Calculated properties

Q: What does r2SCAN give for neutral Ru on the Zr site (next to 6 Ni, 1 Ru, 5 V and 4 Zr) in intermetallic Zr₄V₄RuNi₃ (Amm2, No. 38) (periodic cell with 36 atoms)?
A: The average outward relaxation of the first-neighbor shell around the defect is -0.030 Å and the largest displacement of a host atom is 0.295 Å.

Task: estimate the vdW-DF-cx result for the neutral vanadium vacancy in niobium vanadium nitride Nb₂VN₃ (R32, No. 155) (periodic cell with 24 atoms).
Answer: density of electronic states g(E) within roughly 0.4 eV on either side of the Fermi level 0.289 states/eV per atom

Task: estimate the HSE06 result for a (100) thin film of lead cadmium telluride Pb₄CdTe₅ (slab thickness ca. 8 Å, Miller indices {322} referred to the underlying cubic lattice).
Answer: calculated energy gap 0.84 eV

Task: estimate the r2SCAN result for the intermetallic Ni₃Cu₂Ga (112̄0) surface (P3̄m1, No. 164) (thickness t = 7.9 Å).
Answer: specific surface energy 1.88 J m⁻²

Q: What does HSE06 give for the (100) surface of LaIrSn3 (I4mm) (11.9 Å film) (remark: doubtful)?
A: The electron work function is 4.02 eV.

Q: What does HSE06 give for neutral Te on the Se site (site 3 of 5) in Cd₇ZnSe₅Te₃ (P3m1, No. 156) (periodic cell with 48 atoms)?
A: The calculated maximum bandgap in the neighbourhood of the Fermi energy is 0.974 eV and the calculated ε(lowest unoccupied) − ε(highest occupied) is 0.974 eV.

Q: What does r2SCAN give for the (1 1 0) surface plane of vanadium dioxide (VO₂) (Cmcm, No. 63) (thickness t = 14.0 Å)?
A: The specific surface energy is 1.15 J m⁻².

Q: What does rVV10 give for the neutral Cl vacancy (site 2 of 3) in tungsten tetrachloride (WCl₄) (C2/m, No. 12) (periodic cell with 40 atoms)?
A: The net spin magnetization integrated over the cell is 1 Bohr magnetons and the largest local magnetic moment (spin contribution) is 0.223 Bohr magnetons.

Q: What does HSE06 give for a neutral As vacancy (site 1 of 5) in Ga4Al2As5Sb (P1) (24-atom cell)?
A: The calculated ε(lowest unoccupied) − ε(highest occupied) is 0.000 eV.

Q: What does SOGGA give for Ti on the Hf site in intermetallic ScHfPt₄Al₂ (P6̄m2, No. 187) (on 1 of 4 sublattice sites)?
A: The density of electronic states g(E) within roughly 0.4 eV on either side of the Fermi level is 0.502 states/eV per atom.

Q: What does optB86b-vdW give for the SiGe (0 0 1) surface (P4₁22, No. 91) (H-terminated 12.5 Å slab)?
A: The conduction band minimum below the vacuum level is 3.86 eV.

Task: estimate the GAM result for a sheet of Hf3Pt2Se10 (C2/m) (1 layer).
Answer: ionization energy 5.18 eV

Q: What does LDA give for Ti2Al (P-62m) (remark: doubtful: it includes the strain energy of another functional's geometry)?
A: The ΔEf is -0.25 eV per atom.

Q: What does r2SCAN give for Mg4Au3Ga (P4/mmm)?
A: The a is 3.258 Å and the c lattice constant is 13.43 Å.

Task: estimate the Stillinger-Weber (force field) result for CdHgZn2Te4 (I-4).
Answer: volume per atom 31.0 A^3/atom

Task: estimate the r2SCAN result for the (100) surface of SrAuCuSi2 (I-4m2) (4.2 Å film).
Answer: calculated energy gap 0.00 eV